Simulation summary

When the reaction O-Ni(C5H5)* + HCOOH → O-Ni(O2CH)* + CpH (co-reactant's ligand exchange; following O-H* + NiCp2 → O-Ni(C5H5)* + CpH; the grafted Ni is bonded to one O of the surface) on α-cristobalite SiO2(101) with 4.9 single silanols per nm² (1.63 nm² cell) is calculated with transition-state theory on HSE06-D3(BJ)//r2SCAN+rVV10 (remark: r2SCAN+rVV10 missed its lab check on barriers; a barrierless path may exist; a higher saddle may lie on the way; a spin crossing wasn't calculated; the products lie above the transition state), the log10 of the rate constant in s⁻¹ from the adsorbed state at 300 °C is 1.8 and the log10 of the rate constant in s⁻¹ from the adsorbed state at 400 °C is 3.3.